DFT results

1. Ca3IrZn2 (Pnma): r2SCAN E_form -0.38 eV atom⁻¹
2. LaPdAsO (P4/nmm): r2SCAN E_form -2.06 eV atom⁻¹
3. monoclinic La3Ir2Si4 (C2/m, No. 12): r2SCAN E_form -0.98 eV atom⁻¹
4. CsNI (C2/m): r2SCAN+rVV10 E_form -1.15 eV atom⁻¹
5. rhombohedral FrBa2Ni2F9 (R3m, No. 160): r2SCAN+U E_form -3.20 eV atom⁻¹
6. monoclinic (H3O)2SiF6·2H2O (P21/c, No. 14): r2SCAN+rVV10 E_form -1.80 eV atom⁻¹
7. Zr13In3 (Amm2): r2SCAN E_form -0.14 eV atom⁻¹
8. La4IrPt (C2/c): r2SCAN E_form -0.76 eV atom⁻¹